Calculations on the gas-phase dissociation VO(OMe)2 → V(OMe)2 + O with CCSD(T)//ωB97X-D3(BJ) (remark: not checked against measurements; some of this molecule's thresholds have a large triples correction) yield a bond dissociation energy at 0 K of 6.28 eV.
Calculations on gas-phase RuI(CO)₃ fragmentation yielding RuI(CO)₂ and CO with CCSD(T)//ωB97X-D3(BJ) (remark: not checked against measurements) yield a bond dissociation energy at 0 K of 1.29 eV.
Calculations on the gas-phase dissociation W(NtBu)(NMe2) → W(NtBu) + NMe2 with PBE0-D3(BJ)//ωB97X-D3(BJ) (remark: not checked against measurements; a ground state's spin is unsure) yield a bond dissociation energy at 0 K of 3.56 eV.
With B2GP-PLYP-D3(BJ)//ωB97X-D3(BJ), we obtain for the gas-phase dissociation HfCp(OH)2 → HfCp(OH) + OH (remark: not checked against measurements) a bond dissociation energy at 0 K of 5.58 eV.